compound; space group; method; remark; result
Zr4AgIn3; I4/mmm; r2SCAN; the magnetic order is undecided; "highest magnetic moment on any atom 0.04 Bohr magnetons; μ_0M_s 0.02 T; magnitude of the spin polarisation P at the Fermi energy 7 %; magnetic energy difference ΔE = E_other − E_FM (lowest-energy other order) 0.0 meV per magnetic atom"
K2GdCl5; Pnma; r2SCAN+rVV10; -; formation energy -2.56 eV/atom